{"formula": "ordered Hf2Mo0.25W0.75Pb", "sg": "No. 139", "xc": "PET-OMat-S (machine-learned potential)", "remark": "doubtful: it relaxed to a cell whose proportions differ from the given one's by over 8%", "S-wave velocity of the polycrystalline material [km s⁻¹]": 1.565, "Debye temperature (elastic) [K]": 188.9}
{"formula": "Ca2MgHf9N3", "sg": "No. 164", "xc": "SevenNet-0 (machine-learned potential)", "S-wave velocity of the polycrystalline material [km s⁻¹]": 2.598, "Debye temperature (elastic) [K]": 323.2}
{"formula": "Ti2W10AlCu3", "sg": "No. 42", "xc": "EAM (force field)", "S-wave velocity of the polycrystalline material [km s⁻¹]": 2.662, "Debye temperature (elastic) [K]": 351.5}
{"formula": "Ta2Nb3Au", "sg": "Cmmm", "xc": "SevenNet-l3i5 (machine-learned potential)", "S-wave velocity of the polycrystalline material [km s⁻¹]": 1.453, "Debye temperature (elastic) [K]": 186.7}